First-principles data

1. LiH2N in P42/ncm: SCAN calculated VBM–CBM gap 4.00 eV
2. KFeCl3 in Pnma: LDA calculated VBM–CBM gap 0.00 eV
3. Li8S3O in Pm-3m, +2.25% biaxial strain in the (001) plane, other dimensions held: r2SCAN calculated VBM–CBM gap 3.48 eV
4. ordered AgGa1.75Al0.25 in Amm2: PBEsol calculated VBM–CBM gap 0.00 eV